Computed values

* C54 Si2Ti, (001) facet, 8.6 Å thick film: WC vacuum work function 3.73 eV; vs measured: Si2Ti (Fddd): work function 4.1 eV
* CoRh [P-6m2, no. 187], (11-20) facet, 7.9 Å thick film: DFT-LDA vacuum work function 4.79 eV
* PtNi3Al4 [P4/mmm], (110) surface, 10.2 Å film: DFT (PBEsol) vacuum work function 4.87 eV
* CoO2Pt delafossite, (11-20) facet, 8.6 Å thick film: DFT (PBE) vacuum work function 4.73 eV